compound  case  functional  combined IAO charge of all outer-sphere H2O molecules [e]
[Ga(C2H8N2)3]³⁺ complex in water  octahedral, singlet, ligand bound by 6 amine N; ligand, in any protonation state: ethylenediamine  ωB97M-V/SMD//B3LYP-D4 with 12 explicit outer waters  0.32
aqueous [TiO(C3H4O3)(OH)2]²⁻  trigonal bipyramidal, singlet, ligand bound by 1 alcohol O and 1 carboxyl O; ligand, in any protonation state: L-lactate  ωB97M-V/SMD//B3LYP-D4 with 12 explicit outer waters  -0.60
[WO2(C2H3O2)(OH)(H2O)2] (solvent: water)  octahedral, singlet, ligand bound by 1 carboxyl O; ligand, in any protonation state: acetate  ωB97M-V/SMD//B3LYP-D4 with 12 explicit outer waters  0.14
[GeF2(H2O)] (solvent: water)  trigonal pyramidal, singlet  ωB97M-V/SMD//B3LYP-D4 with 12 explicit outer waters  0.11
aqueous [Ru(C3H2O4)3]³⁻  octahedral, doublet, ligand bound by 6 carboxyl O; ligand, in any protonation state: malonate  ωB97M-V/SMD//B3LYP-D4 with 12 explicit outer waters  -0.77
[Y(NO3)(OH)(H2O)5]+ in aqueous media  dodecahedral, singlet, ligand bound by 2 O; ligand, in any protonation state: nitrate  ωB97M-V/SMD//B3LYP-D4 with 12 explicit outer waters  0.32
aqueous [Ba(OH)(H2O)6]⁺  capped trigonal prismatic, singlet  ωB97M-V/SMD//B3LYP-D4 with 12 explicit outer waters  0.11
aqueous species PtCl(OH)2(H2O)⁻  square planar, singlet  ωB97M-V/SMD//B3LYP-D4 with 12 explicit outer waters  -0.30
[Co(NH2OH)3(H2O)3]2+ cation in aqueous media  octahedral, quartet, ligand bound by 1 O on N and 2 amine N, protonated at O on N ×2 and amine N; ligand, in any protonation state: hydroxylamine  ωB97M-V/SMD//B3LYP-D4 with 12 explicit outer waters  0.32
aqueous species Ni(H2PO4)3(H2O)3⁻  octahedral, triplet, ligand bound by 3 phosphoryl O, protonated at phosphoryl O ×6; ligand, in any protonation state: phosphate  ωB97M-V/SMD//B3LYP-D4 with 12 explicit outer waters  0.07
[Ge(C6H5O3)(OH)5]2− in water  octahedral, singlet, ligand bound by 1 phenolic O; ligand, in any protonation state: maltolate  ωB97M-V/SMD//B3LYP-D4 with 12 explicit outer waters  -0.76